Calculated properties

orthorhombic Sr4FeNbO8 [Cmmm, orthorhombic] by HSE06 hybrid DFT => theoretical band gap 3.07 eV